[CCSD(T)//ωB97X-D3(BJ)] gaseous AsH, name: arsenic monohydride (remark: not checked against measurements): vertical ionization energy = 9.55 eV, vertical electron affinity = 1.01 eV, adiabatic EA = 1.02 eV, E(neutral) − E(anion) at the anion's equilibrium geometry = 1.01 eV